r2SCAN gives TaIr in Pnma an E_form of -0.63 eV atom⁻¹.

vdW-DF-C09 gives Cd4Bi2O in I4/mmm an E_form of -0.22 eV atom⁻¹.

SevenNet-0 (machine-learned potential) gives TiPdAu6 in C2/m an E_form of -0.24 eV atom⁻¹.

PBEsol predicts that SrLa2HfO6 in R-3 has an E_form of -3.42 eV atom⁻¹.